Simulation summary

| crystal | case | functional | remark | result |
|---|---|---|---|---|
| fully H-terminated diamond(111), one H per top-layer C | surface C atom (bonded to 3 C, and to Zn of the adsorbate; level with the adsorbate-free surface's top heavy atom) beside the adsorbed product of the step C-H* + ZnEt2 → C-ZnEt* + C2H6, 1.14 nm⁻² coverage | r2SCAN+rVV10 | the product may have lower forms | min. C-C bond distance 1.53 Å; upper end of the C–C bond-length range 1.54 Å; d(C–Zn_ads) 1.97 Å |
| p(2×2) asymmetric-dimer reconstruction of clean Ge(100) | C atom (bonded to 3 C and Ru) of intact adsorbed Ru(EtCp)2, 0.78 nm⁻² coverage | r2SCAN+rVV10 | partly dissociated, with a bond stretched by over 18% | min. C-C bond distance 1.43 Å; upper end of the C–C bond-length range 1.49 Å; bond length d(C-Ru) 2.26 Å; z coordinate relative to the highest non-hydrogen atom of the slab without adsorbate 2.9 Å |
| α-cristobalite SiO2(101) slab terminated by 2.4 Me3SiO and 2.4 OH groups per nm² of surface | C atom (in a molecule with no bond to the surface; bonded to 4 C; one of 2 alike) of intact adsorbed 2,2,6,6-tetramethyl-3,5-heptanedione (enol), 0.61 nm⁻² coverage | r2SCAN+rVV10 | one of several forms of this termination | min. C-C bond distance 1.52 Å; upper end of the C–C bond-length range 1.54 Å; z coordinate relative to the highest non-hydrogen atom of the slab without adsorbate 0.4 Å |
| bare monoclinic ZrO2(-111) | C atom (bonded to 2 C and 2 Co) of intact adsorbed dicobalt hexacarbonyl tert-butylacetylene, coverage 0.75 per nm² | r2SCAN+rVV10 | at best metastable, as a reacted form is lower | min. C-C bond distance 1.34 Å; upper end of the C–C bond-length range 1.50 Å; d_min(C–Co) 1.93 Å; maximum C–Co bond length 2.03 Å; z coordinate relative to the highest non-hydrogen atom of the slab without adsorbate 4.1 Å |
| clean Ru(0001) surface | C atom (bonded to H, 2 C and Hf, and to Ru of the surface) of intact adsorbed HfCp2Cl2, 0.99 nm⁻² coverage | r2SCAN+rVV10 | partly dissociated, with a bond stretched by over 18% | min. C-C bond distance 1.49 Å; upper end of the C–C bond-length range 1.50 Å; C–Ru bond length to the surface 2.21 Å; z coordinate relative to the highest non-hydrogen atom of the slab without adsorbate 2.2 Å |
| clean W(110) surface | C atom (bonded to 3 C and Ru) of intact adsorbed (2,4-dimethylpentadienyl)(ethylcyclopentadienyl)ruthenium, 0.88 nm⁻² coverage | r2SCAN+rVV10 | partly dissociated, with a bond stretched by over 18% | min. C-C bond distance 1.41 Å; upper end of the C–C bond-length range 1.50 Å; bond length d(C-Ru) 2.55 Å; z coordinate relative to the highest non-hydrogen atom of the slab without adsorbate 4.4 Å |